First-principles data

Formula; Symmetry; Case; Method; Remark; Result
SiO2 layer on the (1-100) surface of GaN; -; "Si atom (bonded to 4 O at 1.59 to 1.85 Å; 2.7 Å from the defect's centre; 5.6 Å into the amorphous SiO2 from the interface) at an O vacancy (charge +2; 5.5 Å into the amorphous SiO2 from the interface) in a stack"; HSE06; one small model of the interface; ground-state IAO charge of Si 1.83 e
amorphous Ga-Zn-O with Ga:Zn = 2:1; -; "Ga atom (bonded to 4 O; 3.12 Å from the defect) at an O vacancy holding one H (charge +1; as H on metal; the missing O was bonded to 2 Ga and 1 Zn; nearest metals Zn at 1.7 Å, Ga at 1.8 Å, Ga at 3.1 Å, Ga at 3.3 Å and Ga at 3.3 Å)"; r2SCAN; "not checked against measurements; a learned potential made the glass; without the cell's charged background, about 0.2 eV higher per unit of positive charge; with the core hole its sign may differ"; "ΔEB(Ga 1s, initial state) with respect to the pristine-film Ga average -0.44 eV; initial-state Ga 1s core-level binding energy shift relative to the same atom in the defect-free structure -0.15 eV"
tantalum monocarbide; Fm-3m, cubic; Ir diffusing by the vacancy mechanism, on Ta's site, paired with a vacancy of Ta; optB86b-vdW on r2SCAN geometries; the same calculation in r2SCAN missed its lab check; activation energy of diffusion at a fixed vacancy concentration 4.37 eV
Mg on Hf's site near the interface of monoclinic HfO2(001) on amorphous SiO2; -; 1.2 Å into the monoclinic HfO2 from interface 2, at a site bonded to 7 O; r2SCAN; "one site in one model; shallow levels aren't counted; a charge that is stable in HSE06 wasn't tried in r2SCAN"; "preferred charge state with EF at the top of the valence band of monoclinic HfO2 0.00 e; charge state of lowest formation energy, Fermi level at the CBM of monoclinic HfO2 -2 e"
reaction NiCp(NO)* → Ni(cyclo[CCHCHCHCH])(NO)* + H* on Ni-terminated δ-Ni2Si(100) (axes b < a < c) precovered with 3.8 Cl per nm²; -; 1.05 nm² cell; harmonic transition-state theory on RPBE//rev-vdW-DF2; "the layer rearranges into a higher form than its reference, and a lower one may exist; an adsorbate's ring lies on the surface, and has nearly left its metal; no saddle was found on the path; may be too fast, as any rise to the separated fragments isn't counted"; "log10 k_fwd (s⁻¹) at 200 °C -2.2; log10 k_fwd (s⁻¹) at 300 °C 0.6; log10 k_fwd (s⁻¹) at 400 °C 2.6"
α-cristobalite SiO2(101) surface with 2.4 OSi(CH3)3 and 2.4 OH groups per nm²; -; Ta atom (bonded to 5 F, and to O of the surface) of intact adsorbed TaF5, coverage 0.61 per nm²; HSE06 ΔSCF on r2SCAN+rVV10 geometries; "its lab check passed, but had no case like this; one of several forms of this termination; its calibration, in a metal, may not carry over; less sure, as electrons probably drifted into a level that the hole pulls down; less sure for a transition metal in a compound"; binding energy Eb of the tantalum 4f7/2 level with respect to the vacuum level of the surface without adsorbates (calibrated to one measured line) 33.95 eV
monoclinic hafnium dioxide; P21/c, monoclinic; Y-Zr pair (YHf–ZrHf), charge 0, spin 1/2, about C1 symmetry, nucleus: Hf with 7 O at 2.05 to 2.18 Å, 2.16 Å from the atom with the most spin; HSE06; -; "Voronoi spin population of the atom -0.014 electrons; site-projected net spin of s character (PAW sphere) -0.001 electrons; local p-channel spin population (PAW-sphere projection) -0.001 electrons; d-orbital spin population in the atom's PAW sphere -0.014 electrons"
interstitial oxygen near the interface between amorphous HfO2 and monolayer MoS2; -; 0.1 Å into the monolayer MoS2 from interface 2, bonded to 3 Hf at charge +2, bonded to 3 Hf at charge -2; HSE06+D3(BJ); "one site in one model; the defect moves or rebonds away from this site; its depth differs with its charge"; "net spin moment, q = -2 0.00 Bohr magnetons; shortest bond length of the O atom, to Hf, charge state -2 2.093 Å; q_IAO(O), charge state -2 -0.81 e"
sphalerite-structure ZnS:Mg (16.7 at.% of cations); -; stress-free, one quasi-random Zn40Mg8S48 cell; r2SCAN; not checked against measurements; ΔE vs. wurtzite (B4) -2.1 meV per formula unit
β-trisilicon tetranitride; -; B-Ti pair (BSi–TiSi), charge 0, spin 1/2, about Cs symmetry, nucleus: Si with 4 N at 1.73 to 1.74 Å, 3.36 Å from the atom with the most spin, mean of 2 alike; r2SCAN on HSE06 geometries; -; Voronoi spin population of the atom 0.000 electrons
bare tetragonal SrTiO3(001), SrO-ended; -; ordered monolayer of the phosphonic acid C10H6F17O3P (R-PO(OH)2 → RPO3H* + H*, R = 1H,1H,2H,2H-perfluorodecyl, H* on a surface anion), 2.2 molecules per nm², 2 per cell; r2SCAN+rVV10 on rev-vdW-DF2 geometries; "this kind of calculation missed its lab check; such changes were mostly too negative; protons moved, so the layer isn't quite the equation's product; includes a rearrangement of the surface"; Φ_coated − Φ_uncoated (step in E_vac at zero band bending) 2.57 eV
amorphous Ga-Zn-O with Ga:Zn = 1:5; -; Zn atom (bonded to 4 O at 1.90 to 2.07 Å) (the higher in coupling of 2 such), defect-free, quenched sample 3; r2SCAN with semicore states; "such values missed their lab check; a learned potential made the glass"; zinc-67 quadrupolar coupling C_Q 28.3 MHz
aqueous-phase rupture of the Ge–O linkage in Ge(OH)3-OSiH3, a cluster mimicking the oxide on SiGe, by the OH⁻ anion; -; 4 further explicit waters, etchant at 1 mol/L, associative path; r2SCAN-D4/SMD//B3LYP-D4; "this method missed its lab check; in ωB97M-V/SMD it lies below a neighboring minimum, so is no barrier from that side"; Gibbs free energy of the second transition state (H transfer) relative to the separated reactants at 25 °C -3.6 kJ mol⁻¹
free-standing (010) slab of polar orthorhombic (Pca21) Hf0.5Zr0.5O2 with 2 cation layers; -; polar axis c, Hf and Zr in alternate planes, bare; r2SCAN on r2SCAN+rVV10 geometries; "not checked against measurements; it may have no barrier to the lower form; only metastable"; surface energy σ (mean of both faces) 1.8 J m-2
pristine Cu(111) after an uptake of 4.6 S atoms nm⁻²; -; recoil ejection of S from the surface, kick along the outward normal to the S atom, which has 3 S-Cu bonds to the surface and is outermost, 0.66 nm² cell at 0 K; r2SCAN; -; "pre-kick mean S-Cu bond length to the surface 2.19 Å; atoms-in-molecules (AIM) charge on the kicked S before the impulse -0.55 e; mean Bader charge ⟨q_Cu⟩ of its bonding partners before the recoil 0.13 e"
amorphous Ga-Zn-O with Ga:Zn = 1:2; -; "O atom (neighbours Ga at 1.83 Å (which has 5 O), Zn at 1.92 Å (4 O), Zn at 1.93 Å (3 O); 2.93 Å from the defect) at an O vacancy (charge 0; the missing O was bonded to 1 Ga and 3 Zn; nearest metals Zn at 1.4 Å, Zn at 1.8 Å, Zn at 1.8 Å, Ga at 3.2 Å and Zn at 3.2 Å), 1 eV broadening, energy scale calibrated to ZnO's measured peak"; r2SCAN with half a core hole; "such values missed their lab check; a learned potential made the glass; includes a lasting rearrangement of the glass"; "rising-edge energy at 0.25 Mb in the O K-edge absorption spectrum 532.46 eV; O K-edge XAS centroid (528–548 eV) 538.71 eV; X-ray absorption peak energy Ep (O K edge, 1st of 2 peaks) 536.4 eV; photon energy of O K-edge absorption peak 2 of 2 544.1 eV"